Simulation summary

r²SCAN+rVV10 predicts that Ru_4 cluster on monolayer MoTe₂ (lowest-energy non-flat-lying structure) has a min. d(Ru–Ru), intracluster of 2.41 angstrom, a min. distance to a surface tellurium atom of 2.49 angstrom, a net Bader charge of the cluster of -0.24 e, a net spin magnetization of the cluster by Hirshfeld partitioning of 1.5 μB and an energy to detach the cluster from the support with its shape held frozen (positive if bound) of 5.25 eV.